{"formula": "wurtzite AlN with Sc on 20.8% of the cation sites", "case": "stress-free, one quasi-random Al38Sc10N48 cell", "xc": "r2SCAN+rVV10", "cell length a [Å]": 3.198, "unit-cell parameter c [Å]": 5.005}
{"formula": "stepped 4H-SiC(0001) (bilayer steps, H-covered)", "case": "band of the bend of CH bonded to three Si (2 modes per cell) at the reacting site before the step H* + H* → H2(g) (at an atom of a step's edge and the lower terrace's nearest (C-H and Si-H); with very narrow terraces), 2.6 nm² per periodic cell", "xc": "r2SCAN+rVV10", "intensity-weighted mean harmonic frequency [cm⁻¹]": 968, "harmonic frequency with H replaced by D [cm⁻¹]": 826}
{"formula": "La2C3", "sg": "#220", "case": "r2SCAN-relaxed structure", "xc": "r2SCAN + SOC + Boltzmann transport with a constant relaxation time", "remark": "the same calculation in r2SCAN missed its lab check on Hall coefficients for a constant mean free path", "low-field ordinary Hall constant at 295 K (positive if hole-like) [×10⁻¹⁰ m³/C]": -7.59}
{"formula": "step in which adsorbed AlH(CH3)2 and adsorbed RuF5 react to give adsorbed AlH(CH3)2F and adsorbed RuF4 on Al-terminated RuAl(100)", "xc": "rev-vdW-DF2", "remark": "this method puts whole depositions too far uphill", "ΔE_rxn (species adsorbed separately) [eV]": -2.11}
{"formula": "a single Mo adatom on W(110) with Ta in a quarter of its top layer", "xc": "RPBE", "remark": "the same calculation in r2SCAN+rVV10 missed its lab check on metal adatoms; the added element's arrangement is assumed", "adatom binding energy relative to the free atom (negative = bound) [eV]": -5.128}
{"formula": "a-SiO2 with OH coverage of 4.1 nm⁻²", "case": "C atom (in a molecule with no bond to the surface; bonded to 2 C; one of 2 alike) of intact adsorbed 3-hexyne, adsorbed at a surface density of 0.69 × 10¹⁴ per cm²", "xc": "r2SCAN+rVV10", "remark": "one small patch, and a learned potential made the glass; the surface is metastable, as it has a lower form", "min. C-C bond distance [Å]": 1.21, "longest C–C bond length [Å]": 1.46, "height above the topmost non-hydrogen atom of the adsorbate-free surface [Å]": 1.3}
{"formula": "gas-phase reaction SiH2I2 + HF → SiHFI2 + H2", "xc": "PBE0-D3(BJ)", "remark": "not checked against measurements; the barrier from the reactants' complex may be much higher", "single-step enthalpy of the transition state relative to separated reactants at 298 K [kJ mol⁻¹]": 122.0, "entropy change from separated reactants to the transition state of one step (298 K, 1 bar) [J/(mol K)]": -128}
{"formula": "Si–C cleavage reaction of Si(OH)F2-CH2SiH3 (a cluster modeling SiC or SiCO) with HF in water", "case": "with 3 extra explicit water molecules and 1 M etchant, via an associative route other than the lowest route identified", "xc": "PBE0-D3(BJ)/SMD//B3LYP-D4", "remark": "this method missed its lab check", "Gibbs free energy of activation ΔG‡ at 25 °C for the greatest climb from the reactants or any previously reached minimum [kJ mol⁻¹]": 145.0}